formula, symmetry, case, functional, defect formation energy [eV]
BiTi8O7 (bismuth titanium oxide), "Cmmm, orthorhombic", "neutral Ti-site vacancy, 4h position, fractional coordinates 0.33, 0, 0.5, under titanium-rich conditions", r2SCAN, 0.7
ordered ZnSe0.75S0.25, "P-43m, cubic", "neutral Zn-site vacancy, at the Zn-rich extreme", r2SCAN, 3.9
W3Si4 (tungsten silicide), "I4/mmm, tetragonal", "neutral Si-site vacancy, lattice site 4e, (x, y, z) = (0, 0, 0.43), at the Si-rich chemical potential", r2SCAN, 2.5
InHf3N2 (indium hafnium nitride), "P6_3/mmc, hexagonal", "neutral N-site vacancy, at the N-rich extreme", r2SCAN, 3.7
LaY7O12, I212121, "neutral Y vacancy, site 4a at 0.78 0 0.25, Y-rich", r2SCAN, 13.3
SrAcAl3O7 (strontium actinium aluminum oxide), "Cmm2, orthorhombic", "neutral Sr-site vacancy, at the Sr-rich extreme", r2SCAN, 10.9
MgScZr2N4 (magnesium scandium zirconium nitride), "Imma, orthorhombic", "neutral Sc-site vacancy, at the Sc-rich extreme", r2SCAN, 4.5
BaYMn2O5 (barium yttrium manganese oxide), "P4/mmm, tetragonal", "neutral Ba-site vacancy, at the Ba-rich extreme", r2SCAN+U, 5.3